According to HSE06 on r2SCAN geometries, the metal atom (of those within 4 Å) whose 1s level changes most at an O vacancy (charge +2) in amorphous In-Ga-Zn oxide (In:Ga:Zn = 2:1:2) (remark: such values missed their lab check, which had only other elements; a learned potential made the glass; some sites include a lasting rearrangement of the glass) has a mean abs(C_Q) of ¹¹⁵In over 15 sites where the atom is In of 338 MHz, a lowest absolute value of C_Q(¹¹⁵In) across 15 sites occupied by indium of 142 MHz, an unsigned quadrupolar coupling C_Q of the ¹¹⁵In nucleus, greatest value among 15 sites where the species is In of 675 MHz, a 1σ width of the distribution of indium-115 quadrupolar coupling (C_Q) magnitudes over 15 In sites of 125 MHz, a mean magnitude of the ¹¹⁵In quadrupolar coupling constant C_Q over the 6 sites coordinated by 4 O of 410 MHz and a mean magnitude of the ¹¹⁵In quadrupolar coupling constant C_Q over the 6 sites coordinated by 5 O of 313 MHz.
At the DFT (r2SCAN) level, a metal with a share of the trapped electrons at an O vacancy (charge 0) in amorphous indium zinc oxide with an atomic In:Zn ratio of 1:2 (remark: such values missed their lab check, which had only other elements; a learned potential made the glass; some sites may ionize in a larger cell; some sites aren't minima in HSE06; some sites include a lasting rearrangement of the glass) shows a mean abs(C_Q) of ¹¹⁵In over 21 sites where the atom is In of 232 MHz, a lowest absolute value of C_Q(¹¹⁵In) across 21 sites occupied by indium of 48 MHz, an unsigned quadrupolar coupling C_Q of the ¹¹⁵In nucleus, greatest value among 21 sites where the species is In of 459 MHz, a 1σ width of the distribution of indium-115 quadrupolar coupling (C_Q) magnitudes over 21 In sites of 105 MHz, a mean magnitude of the ¹¹⁵In quadrupolar coupling constant C_Q over the 6 sites coordinated by 3 O of 298 MHz and a mean magnitude of the ¹¹⁵In quadrupolar coupling constant C_Q over the 10 sites coordinated by 4 O of 237 MHz.